amorphous In-Ga oxide (In:Ga = 1:2), metal with a share of the trapped electrons at an O vacancy (charge 0) / r²SCAN (remark: such values missed their lab check; a learned potential made the glass) / size of the quadrupole coupling C_Q of ⁷¹Ga (mean over 9 sites where that is Ga): 18.5 MHz / size of the quadrupole coupling C_Q of ⁷¹Ga (lowest of 9 sites where that is Ga): 9.4 MHz / size of the quadrupole coupling C_Q of ⁷¹Ga (highest of 9 sites where that is Ga): 26.8 MHz / scatter (1σ) of the size of the quadrupole coupling C_Q of ⁷¹Ga (over 9 sites where that is Ga): 5.1 MHz
amorphous Ga2O3, metal with a share of the trapped electrons at an O vacancy (charge 0) / r²SCAN (remark: such values missed their lab check; a learned potential made the glass; some sites include a lasting rearrangement of the glass) / size of the quadrupole coupling C_Q of ⁷¹Ga (mean over 33 sites where that is Ga): 22.7 MHz / size of the quadrupole coupling C_Q of ⁷¹Ga (lowest of 33 sites where that is Ga): 11.4 MHz / size of the quadrupole coupling C_Q of ⁷¹Ga (highest of 33 sites where that is Ga): 33.5 MHz / scatter (1σ) of the size of the quadrupole coupling C_Q of ⁷¹Ga (over 33 sites where that is Ga): 5.9 MHz / size of the quadrupole coupling C_Q of ⁷¹Ga (mean over the 22 sites where it's bonded to 3 O): 24.4 MHz / size of the quadrupole coupling C_Q of ⁷¹Ga (mean over the 10 sites where it's bonded to 4 O): 20.1 MHz
amorphous oxide of In and Ga in the atomic ratio 3:1, nearest metal to an H on metal at an O vacancy holding one H (charge -1; with two electrons trapped on metals) / HSE06 on r²SCAN geometries (remark: such values missed their lab check; a learned potential made the glass; most sites may ionize in a larger cell; some sites include a lasting rearrangement of the glass; most sites are probably less stable than at charge +1) / size of the quadrupole coupling C_Q of ⁷¹Ga (mean over 5 sites where that is Ga): 16.9 MHz / size of the quadrupole coupling C_Q of ⁷¹Ga (lowest of 5 sites where that is Ga): 11.2 MHz / size of the quadrupole coupling C_Q of ⁷¹Ga (highest of 5 sites where that is Ga): 23.6 MHz / scatter (1σ) of the size of the quadrupole coupling C_Q of ⁷¹Ga (over 5 sites where that is Ga): 4.5 MHz
amorphous InGaZnO4 (cooled at 3 K/ps), nearest metal to an H on metal at an O vacancy holding one H (charge -1; with two electrons trapped on metals) / LAK on r²SCAN geometries (remark: such values missed their lab check; a learned potential made the glass; most sites may ionize in a larger cell; some sites include a lasting rearrangement of the glass; most sites are probably less stable than at charge +1) / size of the quadrupole coupling C_Q of ⁷¹Ga (mean over 6 sites where that is Ga): 22.1 MHz / size of the quadrupole coupling C_Q of ⁷¹Ga (lowest of 6 sites where that is Ga): 12.2 MHz / size of the quadrupole coupling C_Q of ⁷¹Ga (highest of 6 sites where that is Ga): 31.1 MHz / scatter (1σ) of the size of the quadrupole coupling C_Q of ⁷¹Ga (over 6 sites where that is Ga): 6.8 MHz
amorphous mixed oxide of indium, gallium and zinc in the atomic proportions 4:2:3, nearest metal to an H on metal at an O vacancy holding one H (charge -1; with two electrons trapped on metals) / HSE06 on r²SCAN geometries (remark: such values missed their lab check; a learned potential made the glass; some sites may ionize in a larger cell; some sites include a lasting rearrangement of the glass; most sites are probably less stable than at charge +1) / size of the quadrupole coupling C_Q of ⁷¹Ga (mean over 5 sites where that is Ga): 21.7 MHz / size of the quadrupole coupling C_Q of ⁷¹Ga (lowest of 5 sites where that is Ga): 16.7 MHz / size of the quadrupole coupling C_Q of ⁷¹Ga (highest of 5 sites where that is Ga): 26.3 MHz / scatter (1σ) of the size of the quadrupole coupling C_Q of ⁷¹Ga (over 5 sites where that is Ga): 4.3 MHz
amorphous In-Ga oxide (In:Ga = 1:1), nearest metal to an H on metal at an O vacancy holding one H (charge +1) / r²SCAN (remark: such values missed their lab check; a learned potential made the glass; some sites include a lasting rearrangement of the glass) / size of the quadrupole coupling C_Q of ⁷¹Ga (mean over 8 sites where that is Ga): 16.0 MHz / size of the quadrupole coupling C_Q of ⁷¹Ga (lowest of 8 sites where that is Ga): 7.0 MHz / size of the quadrupole coupling C_Q of ⁷¹Ga (highest of 8 sites where that is Ga): 26.1 MHz / scatter (1σ) of the size of the quadrupole coupling C_Q of ⁷¹Ga (over 8 sites where that is Ga): 6.0 MHz / size of the quadrupole coupling C_Q of ⁷¹Ga (mean over the 4 sites where it's bonded to 3 O and 1 H): 16.7 MHz / size of the quadrupole coupling C_Q of ⁷¹Ga (mean over the 4 sites where it's bonded to 4 O and 1 H): 15.3 MHz
amorphous mixed oxide of indium, gallium and zinc in the atomic proportions 1:4:1, nearest metal to an H on metal at interstitial H (charge -1) / r²SCAN (remark: such values missed their lab check; a learned potential made the glass; some sites include a lasting rearrangement of the glass; most sites probably have a lower form) / size of the quadrupole coupling C_Q of ⁷¹Ga (mean over 6 sites where that is Ga): 19.3 MHz / size of the quadrupole coupling C_Q of ⁷¹Ga (lowest of 6 sites where that is Ga): 10.5 MHz / size of the quadrupole coupling C_Q of ⁷¹Ga (highest of 6 sites where that is Ga): 23.5 MHz / scatter (1σ) of the size of the quadrupole coupling C_Q of ⁷¹Ga (over 6 sites where that is Ga): 5.2 MHz
amorphous mixed oxide of indium, gallium and zinc in the atomic proportions 2:2:1, metal with a share of the trapped electrons at interstitial H (charge -1; with two electrons trapped on metals) / LAK on r²SCAN geometries (remark: such values missed their lab check; a learned potential made the glass; some sites may ionize in a larger cell; some sites aren't minima in HSE06; some sites include a lasting rearrangement of the glass; most sites are probably less stable than at charge +1) / size of the quadrupole coupling C_Q of ⁷¹Ga (highest of 10 sites where that is Ga): 35.3 MHz / scatter (1σ) of the size of the quadrupole coupling C_Q of ⁷¹Ga (over 10 sites where that is Ga): 6.2 MHz
amorphous oxide of Ga and Zn in the atomic ratio 2:1, metal with a share of the trapped electrons at an O vacancy (charge 0) / r²SCAN (remark: such values missed their lab check; a learned potential made the glass; some sites include a lasting rearrangement of the glass) / size of the quadrupole coupling C_Q of ⁷¹Ga (mean over 11 sites where that is Ga): 19.8 MHz / size of the quadrupole coupling C_Q of ⁷¹Ga (lowest of 11 sites where that is Ga): 10.3 MHz / size of the quadrupole coupling C_Q of ⁷¹Ga (highest of 11 sites where that is Ga): 29.8 MHz / scatter (1σ) of the size of the quadrupole coupling C_Q of ⁷¹Ga (over 11 sites where that is Ga): 5.7 MHz / size of the quadrupole coupling C_Q of ⁷¹Ga (mean over the 8 sites where it's bonded to 3 O): 21.7 MHz / size of the quadrupole coupling C_Q of ⁷¹Ga (mean over the 3 sites where it's bonded to 4 O): 14.8 MHz
amorphous In-Ga-Zn oxide (In:Ga:Zn = 1:2:1), nearest metal to an H on metal at interstitial H (charge -1) / r²SCAN (remark: such values missed their lab check; a learned potential made the glass; most sites include a lasting rearrangement of the glass; most sites probably have a lower form) / size of the quadrupole coupling C_Q of ⁷¹Ga (highest of 5 sites where that is Ga): 26.8 MHz / scatter (1σ) of the size of the quadrupole coupling C_Q of ⁷¹Ga (over 5 sites where that is Ga): 6.9 MHz
amorphous In-Ga-Zn oxide (In:Ga:Zn = 2:1:1), metal with a share of the trapped electrons at interstitial H (charge -1; with two electrons trapped on metals) / r²SCAN (remark: such values missed their lab check; a learned potential made the glass; some sites may ionize in a larger cell; some sites aren't minima in HSE06; most sites include a lasting rearrangement of the glass; most sites are probably less stable than at charge +1) / size of the quadrupole coupling C_Q of ⁷¹Ga (mean over 5 sites where that is Ga): 20.0 MHz / size of the quadrupole coupling C_Q of ⁷¹Ga (lowest of 5 sites where that is Ga): 14.3 MHz / size of the quadrupole coupling C_Q of ⁷¹Ga (highest of 5 sites where that is Ga): 34.7 MHz / scatter (1σ) of the size of the quadrupole coupling C_Q of ⁷¹Ga (over 5 sites where that is Ga): 8.4 MHz
amorphous mixed oxide of indium, gallium and zinc in the atomic proportions 2:3:1, metal with a share of the trapped electrons at interstitial H (charge -1; with two electrons trapped on metals) / LAK on r²SCAN geometries (remark: such values missed their lab check; a learned potential made the glass; some sites may ionize in a larger cell; some sites include a lasting rearrangement of the glass; most sites are probably less stable than at charge +1) / size of the quadrupole coupling C_Q of ⁷¹Ga (mean over 7 sites where that is Ga): 23.6 MHz / size of the quadrupole coupling C_Q of ⁷¹Ga (lowest of 7 sites where that is Ga): 14.5 MHz / size of the quadrupole coupling C_Q of ⁷¹Ga (highest of 7 sites where that is Ga): 39.2 MHz / scatter (1σ) of the size of the quadrupole coupling C_Q of ⁷¹Ga (over 7 sites where that is Ga): 8.6 MHz
amorphous oxide of In and Ga in the atomic ratio 1:5, metal with a share of the trapped electrons at an O vacancy holding one H (charge -1; with two electrons trapped on metals) / LAK on r²SCAN geometries (remark: such values missed their lab check; a learned potential made the glass; some sites include a lasting rearrangement of the glass; most sites are probably less stable than at charge +1) / size of the quadrupole coupling C_Q of ⁷¹Ga (mean over 7 sites where that is Ga): 19.1 MHz / size of the quadrupole coupling C_Q of ⁷¹Ga (lowest of 7 sites where that is Ga): 6.3 MHz / size of the quadrupole coupling C_Q of ⁷¹Ga (highest of 7 sites where that is Ga): 26.4 MHz / scatter (1σ) of the size of the quadrupole coupling C_Q of ⁷¹Ga (over 7 sites where that is Ga): 6.5 MHz
amorphous mixed oxide of indium, gallium and zinc in the atomic proportions 1:3:2, nearest metal to an H on metal at interstitial H (charge -1) / r²SCAN (remark: such values missed their lab check; a learned potential made the glass; some sites include a lasting rearrangement of the glass; most sites probably have a lower form) / size of the quadrupole coupling C_Q of ⁷¹Ga (mean over 6 sites where that is Ga): 23.0 MHz / size of the quadrupole coupling C_Q of ⁷¹Ga (lowest of 6 sites where that is Ga): 15.2 MHz / size of the quadrupole coupling C_Q of ⁷¹Ga (highest of 6 sites where that is Ga): 40.0 MHz / scatter (1σ) of the size of the quadrupole coupling C_Q of ⁷¹Ga (over 6 sites where that is Ga): 9.1 MHz / size of the quadrupole coupling C_Q of ⁷¹Ga (mean over the 3 sites where it's bonded to 3 O and 1 H): 19.3 MHz / size of the quadrupole coupling C_Q of ⁷¹Ga (mean over the 3 sites where it's bonded to 4 O and 1 H): 26.8 MHz
amorphous In-Ga-Zn oxide (In:Ga:Zn = 4:1:1), metal with a share of the trapped electrons at an O vacancy (charge 0) / r²SCAN (remark: such values missed their lab check; a learned potential made the glass; some sites aren't minima in HSE06) / size of the quadrupole coupling C_Q of ⁷¹Ga (mean over 5 sites where that is Ga): 15.9 MHz / size of the quadrupole coupling C_Q of ⁷¹Ga (lowest of 5 sites where that is Ga): 11.6 MHz / size of the quadrupole coupling C_Q of ⁷¹Ga (highest of 5 sites where that is Ga): 20.7 MHz / scatter (1σ) of the size of the quadrupole coupling C_Q of ⁷¹Ga (over 5 sites where that is Ga): 3.2 MHz
amorphous mixed oxide of indium, gallium and zinc in the atomic proportions 1:3:6, metal with a share of the trapped electrons at an O vacancy (charge 0) / HSE06 on r²SCAN geometries (remark: such values missed their lab check; a learned potential made the glass; some sites may ionize in a larger cell; some sites include a lasting rearrangement of the glass) / size of the quadrupole coupling C_Q of ⁷¹Ga (mean over 19 sites where that is Ga): 22.4 MHz / size of the quadrupole coupling C_Q of ⁷¹Ga (lowest of 19 sites where that is Ga): 5.7 MHz / size of the quadrupole coupling C_Q of ⁷¹Ga (highest of 19 sites where that is Ga): 58.2 MHz / scatter (1σ) of the size of the quadrupole coupling C_Q of ⁷¹Ga (over 19 sites where that is Ga): 11.4 MHz
amorphous In-Ga-Zn oxide (In:Ga:Zn = 1:1:4), metal with a share of the trapped electrons at an O vacancy (charge 0) / HSE06 on r²SCAN geometries (remark: such values missed their lab check; a learned potential made the glass; some sites include a lasting rearrangement of the glass) / size of the quadrupole coupling C_Q of ⁷¹Ga (mean over 8 sites where that is Ga): 18.8 MHz / size of the quadrupole coupling C_Q of ⁷¹Ga (lowest of 8 sites where that is Ga): 9.9 MHz / size of the quadrupole coupling C_Q of ⁷¹Ga (highest of 8 sites where that is Ga): 34.8 MHz / scatter (1σ) of the size of the quadrupole coupling C_Q of ⁷¹Ga (over 8 sites where that is Ga): 8.3 MHz
amorphous oxide of Ga and Zn in the atomic ratio 1:5, metal with a share of the trapped electrons at an O vacancy (charge 0) / LAK on r²SCAN geometries (remark: such values missed their lab check; a learned potential made the glass) / size of the quadrupole coupling C_Q of ⁷¹Ga (mean over 4 sites where that is Ga): 15.1 MHz / size of the quadrupole coupling C_Q of ⁷¹Ga (lowest of 4 sites where that is Ga): 9.8 MHz / size of the quadrupole coupling C_Q of ⁷¹Ga (highest of 4 sites where that is Ga): 18.7 MHz / scatter (1σ) of the size of the quadrupole coupling C_Q of ⁷¹Ga (over 4 sites where that is Ga): 3.8 MHz
amorphous mixed oxide of indium, gallium and zinc in the atomic proportions 3:1:2, metal atom (of those within 4 Å) whose 1s level changes most at interstitial H (charge +1) / LAK on r²SCAN geometries (remark: such values missed their lab check; a learned potential made the glass; some sites aren't minima in HSE06; some sites include a lasting rearrangement of the glass) / size of the quadrupole coupling C_Q of ⁷¹Ga (mean over 6 sites where that is Ga): 16.7 MHz / size of the quadrupole coupling C_Q of ⁷¹Ga (lowest of 6 sites where that is Ga): 8.3 MHz / size of the quadrupole coupling C_Q of ⁷¹Ga (highest of 6 sites where that is Ga): 26.9 MHz / scatter (1σ) of the size of the quadrupole coupling C_Q of ⁷¹Ga (over 6 sites where that is Ga): 7.3 MHz
amorphous Ga-Zn oxide (Ga:Zn = 5:1), metal with a share of the trapped electrons at an O vacancy holding one H (charge -1; with two electrons trapped on metals) / LAK on r²SCAN geometries (remark: such values missed their lab check; a learned potential made the glass; most sites are probably less stable than at charge +1) / size of the quadrupole coupling C_Q of ⁷¹Ga (mean over 12 sites where that is Ga): 26.8 MHz / size of the quadrupole coupling C_Q of ⁷¹Ga (lowest of 12 sites where that is Ga): 13.8 MHz / size of the quadrupole coupling C_Q of ⁷¹Ga (highest of 12 sites where that is Ga): 38.9 MHz / scatter (1σ) of the size of the quadrupole coupling C_Q of ⁷¹Ga (over 12 sites where that is Ga): 7.1 MHz / size of the quadrupole coupling C_Q of ⁷¹Ga (mean over the 6 sites where it's bonded to 3 O): 31.7 MHz / size of the quadrupole coupling C_Q of ⁷¹Ga (mean over the 4 sites where it's bonded to 3 O and 1 H): 25.0 MHz